amorphous InGaZnO4, Ga atom (bonded to 4 O; 3.69 Å from the defect) at an O vacancy (charge 0; the missing O was bonded to 3 In and 1 Ga; nearest metals In at 1.5 Å, In at 2.1 Å, Ga at 2.5 Å, In at 2.8 Å and Ga at 3.5 Å) by r2SCAN meta-GGA (remark: such values missed their lab check; a learned potential made the glass) -> quadrupole coupling C_Q of ⁷¹Ga -12.4 MHz, field-gradient asymmetry η 0.38